Simulation summary

formula & space group & theory & result \\
\hline
La4Sb2S3 & P-3m1, no. 164 & optB88-vdW & elastic constant C33 36.01 GPa; elastic constant C44 4.08 GPa; Poisson's ratio (Hill average) 0.361 \\
Zr2Nb2CN3 & P4mm, no. 99 & PET-OMAD-S (machine-learned potential) & shear modulus (Hill average) 144.7 GPa; Young's modulus (Hill average) 362.6 GPa; elastic constant C11 442.4 GPa; elastic constant C12 225.9 GPa; elastic constant C13 90.81 GPa; elastic constant C33 506.9 GPa \\